First-principles data

DFT (LDA) gives SrNiSeO₆ [P312] (at the lattice parameters of SrNiTeO₆) (remark: without LO-TO splitting) a highest Γ-point phonon frequency of 682 cm^-1.